| formula | system | theory | remark | result |
|---|---|---|---|---|
| amorphous SiO₂ surface with an OH density of 4.1 nm⁻² | reaction O-H* + MoO2Cl2 → O-MoO2Cl* + HCl at a full inhibitor layer of (dimethylamino)dimethyl(octyl)silane (bound by SiMe2(nOct)(NMe2) + H* → SiC10H23* + C2H7N; 2.8 per nm²), less one molecule per cell,, 1.45 nm² supercell | r2SCAN+rVV10 | one patch of a glass that a learned potential made; the reference layer relaxed to a lower form; the slab has a lower form | length of the reacting H–Cl bond in the transition-state structure 1.51 Å; length of the reacting Mo–O bond in the transition-state structure 1.97 Å; smallest of 3 reacting O–H interatomic distances at the saddle point 0.99 Å; longest of 3 reacting O–H distances in the TS geometry 1.62 Å; length of the reacting Mo–Cl bond in the transition-state structure 2.68 Å |
| amorphous HfO₂ surface with an OH density of 6.7 nm⁻² | reaction O-H* + GaCl3 → O-GaCl2* + HCl at a full inhibitor layer of aniline (bound by aniline + OH* → C6H6N* + H2O; 4.2 per nm²), less one molecule per cell,, 1.19 nm² supercell | r2SCAN+rVV10 | one patch of a glass that a learned potential made | length of the reacting H–Cl bond in the transition-state structure 1.41 Å; smaller reactive Ga-O separation at the transition state 1.90 Å; d_long(Ga-O) of the reacting pairs at the TS 1.93 Å; length of the reacting O–H bond in the transition-state structure 1.42 Å; length of the reacting Ga–Cl bond in the transition-state structure 2.75 Å |
| amorphous Al₂O₃ surface with an OH density of 7.2 nm⁻² | reaction O-H* + MoO2Cl2 → O-MoO2Cl* + HCl at a full inhibitor layer of (dimethylamino)dimethyl(octyl)silane (bound by SiMe2(nOct)(NMe2) + H* → SiC10H23* + C2H7N; 2.7 per nm²), 1.11 nm² supercell | r2SCAN+rVV10 | an unconfirmed saddle; one patch of a glass that a learned potential made; the slab has a lower form | length of the reacting H–Cl bond in the transition-state structure 1.47 Å; length of the reacting Mo–O bond in the transition-state structure 2.10 Å; length of the reacting O–H bond in the transition-state structure 1.34 Å; length of the reacting Mo–Cl bond in the transition-state structure 3.03 Å |